Simulation summary

1. Cu₃NdNi₄O₁₂ in R3̄, #148: r²SCAN (remark: the crystal is unstable) energy to give off O2 -2.28 eV per molecule
2. Ti22Ta2O49 in Pmm2: r2SCAN+U (remark: the crystal is unstable) energy to give off O2 2.51 eV per molecule
3. KO₃Pt in Pn3̄, #201: r²SCAN energy to give off O2 0.06 eV per molecule, mass that the first step gives off as O2 2.3 %
4. FeO₆Sr₂Ti in P4/mmm, #123: r2SCAN+U (remark: the crystal is unstable) energy to give off O2 0.91 eV per molecule
5. Ba2ZnNiO5 in Pmc21: r2SCAN+U (remark: the crystal is unstable) energy to give off O2 0.95 eV per molecule
6. O₅₃Ta₂Ti₂₄ in C2, #5: r2SCAN+U (remark: the crystal is unstable) energy to give off O2 1.30 eV per molecule
7. Ca2NiIrO6 in P21/c: r2SCAN+U energy to give off O2 1.67 eV per molecule, mass that the first step gives off as O2 1.9 %
8. BiK₃O₉Pa₂ in Cmmm, #65: r²SCAN (remark: the crystal is unstable) energy to give off O2 1.02 eV per molecule
9. La₂NiO₆Zn in P2₁/c, #14: r2SCAN+U (remark: the crystal is unstable) energy to give off O2 1.07 eV per molecule
10. Ba₄LiNiO₁₂W₂ in C2/m, #12: r2SCAN+U (remark: the crystal is unstable) energy to give off O2 -1.47 eV per molecule
11. O₈PbSn₃ in P2/m, #10: r2SCAN+rVV10 (remark: the crystal is unstable) energy to give off O2 0.37 eV per molecule
12. BaCuLaO₆Ti in Pma2, #28: r2SCAN+U (remark: the crystal is unstable) energy to give off O2 0.98 eV per molecule
13. K2Os2O9 in P-1: r²SCAN energy to give off O2 0.76 eV per molecule, mass that the first step gives off as O2 2.7 %
14. quadruple perovskite Cu₃O₁₂V₄Y: r²SCAN (remark: the crystal is unstable) energy to give off O2 1.74 eV per molecule
15. O₇Ti₂Tl₂ in Fd3̄m, #227: r2SCAN+U (remark: the crystal is unstable) energy to give off O2 -1.37 eV per molecule
16. O₄₁Ru₁₂Tl₁₂ in P3m1, #156: r²SCAN (remark: the crystal is unstable) energy to give off O2 0.28 eV per molecule
17. W2Sb4O13 in P1: r2SCAN+U (remark: the crystal is unstable) energy to give off O2 0.71 eV per molecule
18. CoLu₂O₁₄S₂Te₂ in P1̄, #2: r2SCAN+U energy to give off O2 4.09 eV per molecule, mass that the first step gives off as O2 6.7 %
19. CuLaO₆SrTi in P2/c, #13: r²SCAN (remark: the crystal is unstable) energy to give off O2 0.91 eV per molecule
20. K₂NaO₅Ru in P3₁, #144: r²SCAN (remark: the crystal is unstable) energy to give off O2 -0.24 eV per molecule
21. Ba₂Cu₂La₂O₁₅SrTi₃ in Pma2, #28: r2SCAN+U (remark: the crystal is unstable) energy to give off O2 0.72 eV per molecule
22. Ba₂NbNiO₆ in R3̄m, #166: r2SCAN+U (remark: the crystal is unstable) energy to give off O2 0.72 eV per molecule
23. Ca₅O₁₃V₃ in P6₃/m, #176, species: O2, start: crystal: r2SCAN+U (remark: the crystal is unstable) energy to give off O2 0.22 eV per molecule
24. Co3Sb4O6F6 in R3: r2SCAN+U energy to give off O2 5.03 eV per molecule, mass that the first step gives off as O2 11.0 %
25. IrO₅Rb₃ in Cmcm, #63: r²SCAN energy to give off O2 1.75 eV per molecule, mass that the first step gives off as O2 3.0 %
26. IrK₃O₅ in C2/m, #12: r²SCAN energy to give off O2 1.57 eV per molecule, mass that the first step gives off as O2 4.1 %
27. Ba₃Ir₄KO₂₄Sr₄Ta₄ in P4̄3m, #215, species: O2: r²SCAN energy to give off O2 2.97 eV per molecule, mass that the first step gives off as O2 1.2 %
28. CuO₆PaSr₂ in P2₁/c, #14: r²SCAN (remark: the crystal is unstable) energy to give off O2 -1.41 eV per molecule